compound	theory	remark	thermopower at 300 K [μV/K]
TiB amorphous alloy (atomic ratio Ti:B = 70:30)	r2SCAN meta-GGA	a learned potential made the glass; not converged	0.9
Ni–Al–Ta amorphous alloy (63 at.% Ni, 29 at.% Al and 8 at.% Ta)	r2SCAN meta-GGA	a learned potential made the glass; some cells are partly ordered; not converged	-0.3
Ti–Al–B amorphous alloy (69 at.% Ti, 25 at.% Al and 6 at.% B)	r2SCAN meta-GGA	a learned potential made the glass; some cells are partly ordered; not converged	2.9
Ni–Ta–Si amorphous alloy (61 at.% Ni, 6 at.% Ta and 33 at.% Si)	r2SCAN meta-GGA	a learned potential made the glass; some cells are partly ordered; not converged	3.0
MgCu amorphous alloy (atomic ratio Mg:Cu = 70:30)	r2SCAN meta-GGA	a learned potential made the glass; not converged	3.6
Mg–Zn–Au amorphous alloy (70 at.% Mg, 27 at.% Zn and 3 at.% Au)	r2SCAN meta-GGA	a learned potential made the glass; not converged	2.4
AlY amorphous alloy (atomic ratio Al:Y = 90:10)	r2SCAN meta-GGA	a learned potential made the glass; some cells are partly ordered; not converged	3.3
amorphous W70Al30	r2SCAN meta-GGA	a learned potential made the glass; some cells are partly ordered; not converged	2.2
amorphous Cu57Y43	r2SCAN meta-GGA	a learned potential made the glass; not converged	1.6
amorphous Ni52Hf35Al13	r2SCAN meta-GGA	a learned potential made the glass; some cells are partly ordered; not converged	3.3
Zr–Ti–B amorphous alloy (77 at.% Zr, 16 at.% Ti and 7 at.% B)	r2SCAN meta-GGA	a learned potential made the glass; some cells are partly ordered; not converged	2.2
amorphous W70B30	r2SCAN meta-GGA	a learned potential made the glass; not converged	-2.9